| formula | space group | functional | calculated band gap [eV] |
|---|---|---|---|
| InGaSeS₂ | Cmc2₁ | HSE06 | 2.4 |
| CaNi₂(P₂O₇)₂ | P1 | HSE06 | 1.1 |
| Na4NiF6 | R-3c | HSE06 | 6.4 |
| K₂ZrS₃ | Cmcm | HSE06 | 2.5 |